Computed values

When CsIr2Si2 (No. 139) is calculated with DFT-PBE, the energy of formation is -0.4 eV/atom.
When TlLaO2 (P-3m1) is calculated with r²SCAN+rVV10, the calculated band gap is 2.3 eV.
We ran DFT (r2SCAN) on LaNi2Ge2 (103) (No. 139) (no spin) and found that its work function is 3.8 eV.
When the silicon-face (111) surface of cubic SiC with fluorine on two-thirds of its sites and chlorine on one-third is calculated with DFT-PBEsol (remark: counted from the hydrogen-terminated face), the added surface stress is -0.621 N/m.
When tetragonal BiOCl (P4/nmm) is calculated with DFT (r2SCAN), the calculated band gap is 3.0 eV. When it is measured, the band gap is 3.46 eV (298 K, indirect, optical absorption).
We ran DFT (r2SCAN) on the (0001) surface of EuHfP2 (R-3m) and found that its energy of CH4's fragments side by side in r2SCAN is -0.98 eV.
When TiNbPd8 (No. 38) is calculated with DFT (r2SCAN), the energy of formation is -0.5 eV/atom.
When face-centered cubic rhodium is calculated with DFT-PBE, the energy of formation is 0.0 eV/atom.